First-principles data

Pt5Zn2Al (Pbam, orthorhombic) / r2SCAN meta-GGA / heat of formation -0.67 eV atom⁻¹
PtPd3In4 (R-3m), neutral Pd-on-In antisite (next to 7 Pd and 1 Pt), 32-atom cell, from the pure elements / HSE06 hybrid DFT (remark: doubtful: it includes the strain energy of another functional's geometry) / defect formation enthalpy ΔHf 0.25 eV